First-principles data

TASK on r2SCAN geometries gives GaP (F-43m) with Mg on 1.56% of the Ga sites (3.9×10²⁰ cm⁻³) (periodic array of neutral dopants, at the undoped r2SCAN lattice, no spin-orbit coupling) (remark: the same calculation in HSE06 missed its lab check) a calculated Δ(E<sub>C</sub> − E<sub>V</sub>) on doping for the host-like band edges of -0.018 eV.

DFT-r2SCAN gives the F-43m InP host with manganese incorporated at 3.12% of the indium lattice positions (6.1×10²⁰ cm⁻³) (neutral dopant array, unrelaxed cell (undoped r2SCAN+rVV10 lattice), site symmetry -43m, SOC off) (remark: the same calculation in HSE06 missed its lab check) a calculated Δ(E<sub>C</sub> − E<sub>V</sub>) on doping for the host-like band edges of -0.014 eV.

HSE06 on r2SCAN geometries gives ZnO (space group P63mc) doped with 1.2×10²¹ cm⁻³ Bi (2.78% of the Zn sublattice) (periodic dopants in charge state q = 0, undoped lattice parameters from r2SCAN, w/o SOC) (remark: this method missed its lab check) a calculated Δ(E<sub>C</sub> − E<sub>V</sub>) on doping for the host-like band edges of 0.235 eV.

DFT-r2SCAN gives crystalline BAs (F-43m) containing 3.12 Se_As impurities per hundred As sites (1.1×10²¹ cm⁻³) (periodic dopants in charge state q = 0, undoped lattice parameters from r2SCAN, w/o SOC) (remark: the same calculation in HSE06 missed its lab check) a calculated Δ(E<sub>C</sub> − E<sub>V</sub>) on doping for the host-like band edges of -0.022 eV.

LAK on r2SCAN geometries gives Si<sub>3</sub>Ge:Ga (P-4m2, [Ga] = 2.5×10²⁰ cm⁻³, 0.694% of Si sites) (ordered (non-random) alloy, ordered array of neutral dopants, site adjacent to 2 Si and 2 Ge atoms, undoped-host r2SCAN cell, site point group C2v, SOC off) (remark: the same calculation in HSE06 missed its lab check; another form is close in energy, and other methods may prefer it) a calculated Δ(E<sub>C</sub> − E<sub>V</sub>) on doping for the host-like band edges of -0.049 eV.

TASK on r2SCAN geometries gives crystalline InGaZnO<sub>4</sub> (R3m) containing 4.9×10²⁰ cm⁻³ of substitutional Sb on 4% of the Zn positions (crystalline, Ga and Zn in distinct layers, ordered neutral dopants, lattice constants fixed at pristine r2SCAN values, dopant site symmetry m, SOC neglected) (remark: the same calculation in HSE06 missed its lab check) a calculated Δ(E<sub>C</sub> − E<sub>V</sub>) on doping for the host-like band edges of 0.171 eV.

TASK on r2SCAN geometries gives oxygen-doped c-BN (F-43m) (O on 1.56% of N sites, 1.3×10²¹ O atoms per cm³) (periodic dopants in charge state q = 0, undoped lattice parameters from r2SCAN, w/o SOC) (remark: the same calculation in HSE06 missed its lab check) a calculated Δ(E<sub>C</sub> − E<sub>V</sub>) on doping for the host-like band edges of -0.052 eV.

HSE06 on r2SCAN geometries gives the F-43m BP host with beryllium incorporated at 1.56% of the boron lattice positions (6.7×10²⁰ cm⁻³) (periodic dopants in charge state q = 0, undoped lattice parameters from r2SCAN, w/o SOC) (remark: this method missed its lab check) a calculated Δ(E<sub>C</sub> − E<sub>V</sub>) on doping for the host-like band edges of -0.091 eV.

TASK on r2SCAN geometries predicts that germanium-doped diamond (Fd-3m, 1.56% of C sites substituted, 2.8×10²¹ cm⁻³) (periodic dopants in charge state q = 0, undoped lattice parameters from r2SCAN, w/o SOC) (remark: the same calculation in HSE06 missed its lab check) has a calculated Δ(E<sub>C</sub> − E<sub>V</sub>) on doping for the host-like band edges of -0.219 eV.

LAK on r2SCAN geometries predicts that crystalline GaSb (F-43m) containing 6.25 Se_Sb impurities per hundred Sb sites (1.1×10²¹ cm⁻³) (neutral dopant repeated periodically, cell clamped at the dopant-free r2SCAN+rVV10 lattice, SO coupling ignored) (remark: the same calculation in HSE06 missed its lab check) has a calculated Δ(E<sub>C</sub> − E<sub>V</sub>) on doping for the host-like band edges of -0.243 eV.

TASK on r2SCAN geometries gives 4H-SiC (P63mc) with O on 1.56% of the C sites (7.6×10²⁰ cm⁻³) (periodic array of neutral dopants, site beside 4 Si (quasi-cubic), at the undoped r2SCAN lattice, site symmetry m, no spin-orbit coupling) (remark: not checked against measurements; another form is close in energy, and other methods may prefer it; other states lie between the host-like edges) a calculated Δ(E<sub>C</sub> − E<sub>V</sub>) on doping for the host-like band edges of 0.075 eV.

HSE06 on r2SCAN geometries predicts that the 4H polytype of SiC (P6₃mc) in which lead occupies 1.56% of the silicon sites (7.6×10²⁰ dopants per cm³) (periodic supercell, dopant charge state q = 0, h site next to 4 C, undoped r2SCAN cell parameters, site point group 3m, SOC not included) (remark: this method missed its lab check; another form is close in energy, and other methods may prefer it) has a calculated Δ(E<sub>C</sub> − E<sub>V</sub>) on doping for the host-like band edges of -0.017 eV.

r2SCAN on r2SCAN+rVV10 geometries predicts that 2H-MoS2 (P63/mmc) with I on 2.08% of the S sites (7.7×10²⁰ cm⁻³) (bulk layered crystal, periodic array of neutral dopants, at the undoped r2SCAN+rVV10 lattice, no spin-orbit coupling) (remark: not checked against measurements; its carriers are neither clearly free nor bound) has a calculated Δ(E<sub>C</sub> − E<sub>V</sub>) on doping for the host-like band edges of -0.076 eV.

HSE06 on r2SCAN geometries predicts that tin-doped InAlP<sub>2</sub> (P-4m2) with [Sn_Al] = 1.4×10²¹ cm⁻³ (12.5% of that sublattice) (ordered alloy, neutral dopants in a periodic supercell, undoped r2SCAN lattice parameters, without SOC) (remark: not checked against measurements; other states lie between the host-like edges; its carriers are neither clearly free nor bound) has a calculated Δ(E<sub>C</sub> − E<sub>V</sub>) on doping for the host-like band edges of -0.023 eV and a calculated energy gap between the highest occupied and lowest unoccupied bands of the doped cell on the k-point mesh of 0.123 eV.